Calculated properties

## InGa$_5$Al$_2$As$_8$ (space group C2)
DSH results
computed bandgap energy: 1.64 eV

## SrHg5P4 (space group P-3m1)
r2SCAN meta-GGA results
crystallographic density D$_x$: 8.546 g cm⁻³
average nearest-neighbor distance ⟨d$_{NN}$⟩: 2.693 Å
a-axis length: 4.298 Å
lattice constant c: 14.75 Å
average Hg-site bond length (first coordination sphere): 2.788 Å

## Mg$_2$SiO$_4$ (space group I$\bar{4}$2d)
DFT (PBEsol) results
ε(0): 9.4
expt.: Mg2SiO4 (forsterite, Pnma): static permittivity 6.22 (298 K, at 1 MHz)

## Zr$_4$RuPd (space group P4/mmm)
DFT (PBEsol) results
formation enthalpy: -0.45 eV atom⁻¹

## CrB-type NbB, (001)-plane biaxial strain: +2.25%
DFT-LDA results
reflectance at 589 nm: 51.12 %
real refractive index (589 nm): 3.236
extinction coefficient at 589 nm: 2.922
real refractive index (193 nm): 1.867
extinction coefficient at 193 nm: 2.370

## PbCd$_4$Se$_5$ (space group Imm2)
mTASK results
effective mass of electrons: 0.46 m0

## YScN$_2$ (space group C2)
PET-MAD-S 1.6 (machine-learned potential) results
average volume per atom: 13.1 A^3/atom

## MnP-type PdGe, (001) in-plane biaxial strain of -3.6%, no out-of-plane cell relaxation
DFT (PBEsol) results
computed bandgap energy: 0.00 eV

## Ta$_2$TiWCo$_8$ (space group P$\bar{4}$m2), at 8 GPa
r2SCAN meta-GGA results
(V − V$_0$)/V$_0$: -3.307 %

## L12 YPd$_3$
SCAN results
density of electronic states g(E) within roughly 0.2 eV on either side of the Fermi level: 0.486 states/eV per atom
mean Fermi velocity ⟨v$_F$⟩: 4.621 10⁵ m/s

## MgCdS$_2$ (space group P$\bar{3}$m1)
DFT (PBEsol) results
average volume per atom: 18.8 A^3/atom

## Ti$_4$MnPd$_3$ (space group P4/mmm)
PET-OMat-S (machine-learned potential) results
second-order elastic constant C$_{44}$: 56.66 GPa
Hill-averaged Poisson ratio: 0.367
aggregate compressional wave velocity V$_P$: 5.205 km s⁻¹
S-wave velocity of the polycrystalline material: 2.382 km s⁻¹
Debye temperature derived from elastic moduli: 323.1 K

## SrYMg$_4$Pt$_2$ (space group Amm2), -1% [100] uniaxial strain
r2SCAN meta-GGA results
average volume per atom: 22.9 A^3/atom

## Cu$_2$MnI$_4$ (space group Fmm2)
HSE06 hybrid DFT results
computed bandgap energy: 3.25 eV

## BaCa$_2$Zn$_2$CdIn (space group R3m)
r2SCAN meta-GGA results
density of electronic states g(E) within roughly 0.2 eV on either side of the Fermi level: 0.599 states/eV per atom
G$_{Hill}$: 15.94 GPa
polycrystalline Young's modulus (Hill): 40.63 GPa
second-order elastic constant C$_{11}$: 65.22 GPa
second-order elastic constant C$_{12}$: 28.34 GPa
second-order elastic constant C$_{13}$: 17.84 GPa

## C$_5$H$_4$N$_2$O$_3$S$_2$ (space group P$\bar{1}$)
HSE06+D3 results
computed bandgap energy: 3.25 eV

## TiCuAg$_3$Al (space group Amm2)
SOGGA results
average volume per atom: 15.1 A^3/atom

## Cu$_2$CdHfSe$_4$ (space group I$\bar{4}$2m), +1% [001] uniaxial strain
HSE06 hybrid DFT results
strain averaged over the two transverse directions: -0.394 %

## Co$_2$NiPd (space group P4/nmm)
PET-OMat-S (machine-learned potential) results
second-order elastic constant C$_{44}$: 115.6 GPa
Hill-averaged Poisson ratio: 0.294
aggregate compressional wave velocity V$_P$: 5.470 km s⁻¹
S-wave velocity of the polycrystalline material: 2.953 km s⁻¹
Debye temperature derived from elastic moduli: 428.1 K

## CoPdPt$_6$Ni$_6$ (space group Cm)
DFT (PBEsol) results
avg. NN distance at the Pd site (12 neighbors): 2.645 Å

## Y$_6$WS$_{12}$ (space group R$\bar{3}$), (0001)-plane biaxial strain: -0.8%
DFT (PBEsol) results
computed bandgap energy: 0.52 eV

## red lead (Pb$_3$O$_4$), uniaxially strained by -3.6% along [110], zero transverse strain
r2SCAN meta-GGA results
effective mass of electrons: 0.37 m0

## In$_4$NPBi$_2$ (space group P3m1)
PET-MAD-S 1.6 (machine-learned potential) results
remark: doubtful: this method may have relaxed the cell to another structure than the given one
average volume per atom: 27.8 A^3/atom

## VGe2 (space group P6222), +2.4% biaxial strain in the (11-20) plane
r2SCAN meta-GGA results
average volume per atom: 15.0 A^3/atom